## (101)-oriented α-cristobalite SiO2 with a single-silanol surface concentration of 4.9 × 10¹⁴ cm⁻², C atom (in C5H14OSbSiTe; bonded to 3 H and Si; one of 3 alike) of the adsorbed product of the step O-Sb(OEt)2* + Te(SiMe3)2 → O-Sb(OEt)(Te(SiMe3))* + SiMe3(OEt) (earlier: Sb(OEt)3 binds at O-H and loses OEt as EtOH), surface coverage 0.61 nm⁻²
PBEsol ΔSCF on r2SCAN+rVV10 geometries results
remark: not checked against measurements; the product may have lower forms; less sure, as electrons probably drifted into a level that the hole pulls down
core-level C 1s binding-energy shift (relative to C bonded to 3 H and Si in gaseous Te(SiMe3)2): -0.03 eV